r²SCAN on r²SCAN+rVV10 geometries gives intact adsorbed iPrOH on bare (100)-oriented copper surface (coverage 0.99 per nm²) a surface work function in the presence of the adsorbate of 3.54 eV. RPBE//rev-vdW-DF2 gives H elimination from adsorbed SiH2I2 to adsorbed SiHI2 on Si-terminated PtSi(011) (lattice axes b < a < c) carrying 10.1 F/nm² (1.58 nm² cell) (remark: the layer has a lower arrangement that the search missed; the surface itself rearranges; counts from the reactant's rearranged layer; the top may be too high, as its layer is in a higher form than the reactant's; may include a further rebuilding of the surface; it binds differently on the clean surface) a coverage-induced shift of the transition-state energy from its clean-surface value, both relative to the gas phase of 0.58 eV. harmonic transition-state theory on r²SCAN+rVV10//rev-vdW-DF2 gives the reaction Rh(hfac)(CO)2* → Rh(hfac)(CO)* + CO* on Rh(111) precovered with 0.6 hfac per nm² (1.57 nm² cell, hfac: hexafluoroacetylacetonate) (remark: the same calculation in rev-vdW-DF2 missed its lab check on clean surfaces' barriers; the slab's lower magnetic state isn't used; may be too fast, as any rise to the separated fragments isn't counted) a log10 k_fwd (s⁻¹) at 200 °C of 7.9, a log10 k_fwd (s⁻¹) at 300 °C of 8.9, a log10 k_fwd (s⁻¹) at 400 °C of 9.6 and a log10 of the unblocked reaction probability per gas-surface encounter at 300 °C (no blocking by the layer) of 0.0. harmonic transition-state theory on optB88-vdW//rev-vdW-DF2 gives the reaction Rh(CH2CHCH2)(CO)2* → Rh(CH2CCH2)(CO)2* + H* on Si-terminated MnP-type RhSi(011) (axes b < a < c) precovered with 3.8 CH2CHCH2 per nm² (1.58 nm² cell) (remark: the same calculation in rev-vdW-DF2 missed its lab check on clean surfaces' barriers; the layer has a lower arrangement that the search missed; the surface itself rearranges; the barrier may be too low, as DFT didn't follow the whole path; any barrier to entering the layer is left out; may be too fast, as any rise to the separated fragments isn't counted) a log10 of the unblocked reaction probability per gas-surface encounter at 300 °C (no blocking by the layer) of -5.8. LAK on r²SCAN geometries gives an In atom (neighbours O at 2.09, 2.26, 2.27, 2.29, 2.31 and 2.34 Å; nearest metal Ga at 3.08 Å; 3.84 Å from the defect) at an O vacancy (charge +2; the missing O was bonded to 2 In and 1 Ga; nearest metals Ga at 1.8 Å, In at 2.0 Å, In at 2.5 Å, In at 3.4 Å and Zn at 3.5 Å) in amorphous In-Ga-Zn oxide (In:Ga:Zn = 3:1:1) (remark: such values missed their lab check, which had only other elements; a learned potential made the glass; includes a lasting rearrangement of the glass; the sign means little, as η is near 1) a C_Q (e²qQ/h) of ¹¹⁵In of 167 MHz and a ηQ of 0.93. DFT (r2SCAN) gives B on N's site next to C on N's site in h-BN [P63/mmc] (at the measured lattice, charge -1) (remark: such values missed their lab check) an initial-state N 1s BE shift vs. pristine bulk (one atom at 2.3 Å from the defect center, lower-valued of 2 distinct environments there) of -1.57 eV, an initial-state N 1s core-level shift (CLS, binding-energy scale) from pristine bulk for one atom in the shell 2.3 Å from the defect center, higher in value of the shell's 2 site classes of -1.27 eV, a ΔEB(N 1s) relative to the perfect crystal (initial state, mean of 2 atoms 3.3 Å from the defect centre) of -0.99 eV, a ΔEB(N 1s) relative to the perfect crystal (initial state, mean of 2 atoms 3.4 Å from the defect centre) of -1.02 eV, an initial-state N 1s BE shift vs. pristine bulk (one atom at 3.7 Å from the defect center, lower-valued of 2 distinct environments there) of -0.92 eV and an initial-state N 1s core-level shift (CLS, binding-energy scale) from pristine bulk for one atom in the shell 3.7 Å from the defect center, higher in value of the shell's 2 site classes of -0.75 eV. r²SCAN with semicore states predicts that the 24 In atoms in amorphous In-Zn oxide (In:Zn = 1:2) (defect-free, quenched sample 4) (remark: such values missed their lab check, which had only other elements; a learned potential made the glass) has a mean abs(C_Q) of In-115 over all sites of 196 MHz, a mean indium-115 quadrupolar coupling magnitude C_Q for the 14 atoms with 5 oxygen nearest neighbours of 185 MHz and a mean indium-115 quadrupolar coupling magnitude C_Q for the 10 atoms with 6 oxygen nearest neighbours of 211 MHz. DFT (r2SCAN) gives an O atom (of a hydroxyl; neighbours Ga at 2.03 Å (which has 4 O), Ga at 2.10 Å (5 O), Zn at 2.36 Å (5 O); H at 0.981 Å; 0.98 Å from the defect) at interstitial H (charge +1; as a hydroxyl; nearest metals Ga at 2.4 Å, Ga at 2.4 Å, Ga at 2.5 Å, Ga at 2.9 Å and Zn at 3.1 Å) in amorphous Ga-Zn-O with Ga:Zn = 5:1 (remark: not checked against measurements; a learned potential made the glass; without the cell's charged background, about 0.2 eV higher per unit of positive charge; with the core hole its sign may differ) an O 1s binding energy shift in the initial-state approximation, relative to the O mean in the pristine film of 0.94 eV and an O 1s BE shift (initial state only, same atom, defective minus pristine) of 1.34 eV. PBEsol on HSE06 geometries predicts that the (Ti_{Mg} + V_{Mg}) complex in rocksalt MgO (charge +1, spin 1/2, about Cs symmetry, nucleus: O with 6 Mg at 2.08 to 2.14 Å, 2.93 Å from the atom with the most spin) (remark: HSE06, which gave the structure, may spread the hole too far) has an isotropic ¹⁷O HFCC of -1.73 MHz, a ¹⁷O anisotropic HFCC A_aniso (A∥ = A_iso + 2A_aniso) of -7.66 MHz, an eQV_zz/h at the ¹⁷O nucleus of -0.88 MHz and a spin-up minus spin-down electron count in the atom's Voronoi cell of 0.048 electrons. RPBE//rev-vdW-DF2 predicts that CH3OH(a) → CH3(a) + OH(a) on Ir(111) precovered with 3.9 × 10¹⁴ CO/cm² (1.03 nm² cell) has a reverse activation barrier from the separately adsorbed products of 1.86 eV, an Ea,app (from the gas-phase reactant) of 2.39 eV and a coverage-induced shift of the transition-state energy from its clean-surface value, both relative to the gas phase of 0.16 eV. DFT (r2SCAN) predicts that cubic CdTe [#216] (in compression along [110], other stresses relaxed) has a transverse strain along [001] at 0.8% compressive strain of 0.5 %, a transverse strain along [001] at 2% compressive strain of 1.3 %, a transverse strain along [001] at 4% compressive strain of 2.6 %, a transverse strain along [001] at 6% compressive strain of 3.8 %, a transverse strain along [001] at 8% compressive strain of 4.9 % and a transverse strain along [001] at 10% compressive strain of 6.0 %. rev-vdW-DF2//r²SCAN+rVV10 gives the reaction OH* + NH3 → NH2* + H2O (surface group's replacement) on hydroxylated β-Ga2O3(010) surface (5.8 terminal OH nm⁻², 5.8 bridging OH nm⁻²) (1.37 nm² cell) (remark: not checked against measurements) an adsorption energy before reaction (negative if bound) of -1.03 eV, a reaction energy from separated reactants to separated products of 0.24 eV, a reaction energy ΔE, separated reactants → adsorbed products (before desorption) of -0.28 eV and a ΔE_des of the gaseous product of 0.52 eV. DFT (r2SCAN) predicts that the (N_{O} + Sr_{Zr}) complex in monoclinic O2Zr (charge -1, at a 3-fold site of O, C1 symmetry, local vibrational mode: the only one, mainly a stretch of O-N) (remark: its lab check passed, but had no case like this; may lie within the host's longitudinal optical band) has a ν_harm of 842 1/cm, a harmonic LVM frequency (defect nitrogen as ¹⁵N instead of ¹⁴N) of 827 1/cm and a harmonic LVM frequency with one ¹⁶O located 1.52 Å from the defect N replaced by ¹⁸O of 829 1/cm. TASK on r²SCAN geometries predicts that bulk GaP (F-43m) in which Sn substitutes for 6.25% of the Ga (N_Sn = 1.5×10²¹ cm⁻³) (periodic array of neutral dopants, at the undoped r2SCAN lattice, no spin-orbit coupling) (remark: the same calculation in HSE06 missed its lab check) has a rigid-band conductivity effective mass of the pure host at the same free-electron density of 0.399 m_e and an unscreened plasma frequency ħω_p (rigid-band model of the undoped host, same electron density) of 2.31 eV. ωB97X-D3(BJ) gives the initial complex formed between Ti(OH)Cl3 and H2O in the gas phase before protolytic cleavage to Ti(OH)2Cl2 and HCl (singlet) a distance between the H and Cl atoms that become bonded in the reaction of 2.55 angstrom and a MBO of the H–Cl bond that forms in the reaction of 0.03. HSE06 ΔSCF on r²SCAN+rVV10 geometries gives a surface Al atom (bonded to 3 N, and to Br of the adsorbate; 1.8 Å below the adsorbate-free surface's top heavy atom) beside intact adsorbed HBr on AlN(0001) slab with three F adatoms per four first-layer Al atoms (coverage 1.00 per nm²) (remark: its lab check passed, but had no case like this; the slab has an unscreened polarization field; the slab's own field lowers the top's lines by roughly 0.55 eV against the substrate's; its calibration, in a metal, may not carry over; at best metastable, as a reacted form is lower; a bond of the surface opens) an Al 2p3/2 core ionization energy (relative to the vacuum level of the surface with no adsorbate, calibrated using one experimental peak) of 80.36 eV. DFT-PBEsol predicts that F diffusion along the coincidence interface of Rh(111) with bcc Ta(110) (matched at 6:5 surface cells, rotated by 19.5°, Ta strained by -0.4% and -2.4%) (remark: the same calculation in r2SCAN missed its lab check; an idealized interface) has an energy of substitutional F above the most favourable F configuration there of 0.00 eV. LAK on r²SCAN geometries predicts that an In atom (bonded to 6 O; 3.15 Å from the defect) at interstitial H (charge -1; as H on metal; nearest metals In at 1.8 Å, In at 1.9 Å, Zn at 2.7 Å, Zn at 3.0 Å and In at 3.2 Å) in amorphous InGaZnO_x (In/Ga/Zn molar ratio 2/1/1) (remark: such values missed their lab check, which had only other elements; a learned potential made the glass; usually not the lowest form at this charge) has a C_Q (e²qQ/h) of ¹¹⁵In of -165 MHz. HSE06 on r²SCAN+rVV10 geometries predicts that wurtzite GaN with 8.33% Zn and 8.33% Sn on the cation sublattice (stress-free, one quasi-random Ga40Zn4Sn4N48 cell, uniform polarization reversal through the layered hexagonal structure) (remark: not checked against measurements) has an energy barrier to polarisation reversal, ΔEb of 423.9 meV per formula unit. rev-vdW-DF2 predicts that hexagonal S2W [#194] (2H polytype, in shear on (0001) along [1-100], other stresses relaxed) (remark: not checked against measurements) has a shear strain (engineering) at peak stress of 5.2 %. rev-vdW-DF2//r²SCAN+rVV10 predicts that the etch step (*N)ZrF3 + HCl(g) → *NH + ZrClF3(g) (HCl breaking the last Zr-N back bond; once the site has reacted with 2 HF; Zr in place of the reacting Si atom; the site also has a dative bond to *NH2) on β-Si3N4(0001) with 6.0 NH2 and 6.0 NH per nm² (1.50 nm² cell) (remark: not checked against measurements; a lower adsorbed state, with the proton already passed, may exist) has a reactant adsorption energy (negative if bound) of -0.32 eV. DFT (r2SCAN) gives C on O's site next to Ga on In's site in bixbyite In2O3 [Ia-3] (charge +2, C1 symmetry) an average C–O bond length over 2 bonds to the defect C of 1.275 angstrom and a net spin magnetic moment of 0 μ_B. r²SCAN+rVV10 predicts that the reaction Zn-O + NH3 → Zn-NH2 + H-O of one molecule with one Zn-O bond in a-ZnSnO3 (at one 2.09 Å bond picked as typical, with the attacked Zn bonded to 4 O, and the leaving O to 2 Sn and 1 Zn at angles of 95° and 140° to the bond, at the transition state) (remark: a learned potential made the glass; other bonds change too) has a net Bader charge of the zinc atom under attack of 1.30 e, a net atomic charge of the leaving O from Bader analysis of -1.29 e, a net Bader charge on the reacting molecule's N of -1.42 e and a QTAIM charge of the transferred H atom of 0.56 e. HSE06 on r²SCAN geometries predicts that an In atom (bonded to 5 O; 3.61 Å from the defect) at an O vacancy (charge 0; the missing O was bonded to 2 In and 1 Ga; nearest metals In at 1.6 Å, Ga at 1.7 Å, In at 2.4 Å, Zn at 3.3 Å and In at 3.6 Å) in amorphous InGaZnO_x (In/Ga/Zn molar ratio 5/1/6) (remark: such values missed their lab check, which had only other elements; a learned potential made the glass; it may ionize in a larger cell) has a C_Q (e²qQ/h) of ¹¹⁵In of 314 MHz.